Simulation summary

PBE0-D3(BJ)//ωB97X-D3(BJ) predicts that the gas-phase dissociation Si2H5(NiPr2) → SiH3SiH2N(CH(CH3)2)CHCH3 + CH3 (parent molecule: (diisopropylamino)disilane) (remark: not checked against measurements) has a bond dissociation energy at 0 K of 3.25 eV.

ωB97M-V//ωB97X-D3(BJ) gives the reaction AlI(g) → Al(g) + I(g) (remark: not checked against measurements) a bond dissociation energy at 0 K of 3.69 eV.